HISS run on zirconium monotelluride, (110)-oriented film, approximately 10 Å thick, with Se on the outermost Te sites finished: work function = 3.55 eV
PBEsol run on SnPdSe3, bismuth substitutional on selenium (next to 3 Pd) in a sheet, substitution level 1/12 (remark: doubtful) finished: work function = 5.30 eV
GAM run on mercury selenide(001) slab (Pmmn, No. 59), t_film = 12.8 Å finished: work function = 4.56 eV
PBEsol run on Al5Co(11-20) slab (P-3m1, No. 164), t_film = 8.4 Å finished: work function = 4.04 eV
HSE06 run on AlV5(100) slab (Cmmm, No. 65), t_film = 8.6 Å finished: work function = 5.11 eV
r2SCAN run on FeCo2Al3 (P4/mmm), (110) surface, 6.0 Å film (remark: doubtful) finished: work function = 4.73 eV
LDA run on Au2CaBa(110) slab (Fm-3m, No. 225), t_film = 10.7 Å finished: work function = 1.78 eV
r2SCAN run on ReSeTe(001) slab (F-43m, No. 216), t_film = 5.1 Å finished: work function = 4.73 eV